Simulation summary

1. δ′-dititanium nitride: r²SCAN particle elongation (Gibbs–Wulff construction) 1.01, flatness of the Wulff construction 1, fractional area of the dominant set of symmetry-equivalent faces on the Wulff polyhedron 53 %, Wulff-averaged surface energy 2.184 J m⁻², E_form (5 nm NP) -1.212 eV/atom, sphericity of the Wulff shape 0.87
2. LiSnF5 (space group C2/c): r²SCAN particle elongation (Gibbs–Wulff construction) 1.79, flatness of the Wulff construction 1.12, fractional area of the dominant set of symmetry-equivalent faces on the Wulff polyhedron 62 %, Wulff-averaged surface energy 0.31 J m⁻², E_form (5 nm NP) -2.813 eV/atom, sphericity of the Wulff shape 0.85
3. Ruddlesden-Popper barium orthoplumbate: r²SCAN+rVV10 particle elongation (Gibbs–Wulff construction) 1, flatness of the Wulff construction 1.09, fractional area of the dominant set of symmetry-equivalent faces on the Wulff polyhedron 33 %, Wulff-averaged surface energy 0.91 J m⁻², E_form (5 nm NP) -2.157 eV/atom, sphericity of the Wulff shape 0.901
4. Pt2CuB (space group Cmcm): r²SCAN particle elongation (Gibbs–Wulff construction) 1.25, flatness of the Wulff construction 1.1, fractional area of the dominant set of symmetry-equivalent faces on the Wulff polyhedron 38 %, Wulff-averaged surface energy 1.539 J m⁻², E_form (5 nm NP) -0.101 eV/atom, sphericity of the Wulff shape 0.93
5. MgSn3 (space group Pm-3m): r²SCAN+rVV10 particle elongation (Gibbs–Wulff construction) 1, flatness of the Wulff construction 1, fractional area of the dominant set of symmetry-equivalent faces on the Wulff polyhedron 45 %, Wulff-averaged surface energy 0.54 J m⁻², E_form (5 nm NP) 0.151 eV/atom, sphericity of the Wulff shape 0.98
6. Sr₂IrO₅ (space group #62): r²SCAN+rVV10 particle elongation (Gibbs–Wulff construction) 1.36, flatness of the Wulff construction 1.01, fractional area of the dominant set of symmetry-equivalent faces on the Wulff polyhedron 36 %, Wulff-averaged surface energy 0.998 J m⁻², E_form (5 nm NP) -2.014 eV/atom, sphericity of the Wulff shape 0.92
7. AgPSe (space group Pnma): r²SCAN+rVV10 particle elongation (Gibbs–Wulff construction) 1.06, flatness of the Wulff construction 1.06, fractional area of the dominant set of symmetry-equivalent faces on the Wulff polyhedron 40 %, Wulff-averaged surface energy 0.386 J m⁻², E_form (5 nm NP) 0.014 eV/atom, sphericity of the Wulff shape 0.87
8. K₂Pd₂Ge (space group #166): r²SCAN+rVV10 particle elongation (Gibbs–Wulff construction) 1, flatness of the Wulff construction 2.81, fractional area of the dominant set of symmetry-equivalent faces on the Wulff polyhedron 54 %, Wulff-averaged surface energy 0.32 J m⁻², E_form (5 nm NP) -0.164 eV/atom, sphericity of the Wulff shape 0.78
9. Sc₄As₂O (space group #139): r²SCAN+rVV10 particle elongation (Gibbs–Wulff construction) 1.18, flatness of the Wulff construction 1, Wulff-averaged surface energy 1.15 J m⁻², E_form (5 nm NP) -1.611 eV/atom, sphericity of the Wulff shape 0.97, proportion of the equilibrium crystal habit covered by {001} faces 12.8 %
10. ZrNi₄P₂ (space group #136): r²SCAN particle elongation (Gibbs–Wulff construction) 1, flatness of the Wulff construction 1.05, Wulff-averaged surface energy 1.92 J m⁻², E_form (5 nm NP) -0.664 eV/atom, sphericity of the Wulff shape 0.95, proportion of the equilibrium crystal habit covered by {001} faces 4.2 %
11. ordered Mg₀.₂₅Cd₀.₇₅Se (space group #215): r²SCAN+rVV10 particle elongation (Gibbs–Wulff construction) 1, flatness of the Wulff construction 1, fractional area of the dominant set of symmetry-equivalent faces on the Wulff polyhedron 91 %, Wulff-averaged surface energy 0.525 J m⁻², E_form (5 nm NP) -0.787 eV/atom, sphericity of the Wulff shape 0.92
12. Gd₂Co₂GaC (space group #71): r²SCAN particle elongation (Gibbs–Wulff construction) 1.18, flatness of the Wulff construction 1.18, Wulff-averaged surface energy 1.46 J m⁻², E_form (5 nm NP) -0.166 eV/atom, sphericity of the Wulff shape 0.92